DFT results

Formula  Space group  Method  VRH shear modulus G [GPa]  Hill-averaged Young's modulus [GPa]  Polycrystalline Poisson's ratio ν (Hill average)  vL (polycrystal) [km s⁻¹]  Polycrystalline transverse sound velocity [km s⁻¹]  Debye temperature from elastic wave velocities [K]
orthorhombic Ba2Pd3P  No. 25  PET-OMat-S (machine-learned potential)  19.36  51.75  0.337  3.440  1.707  192.5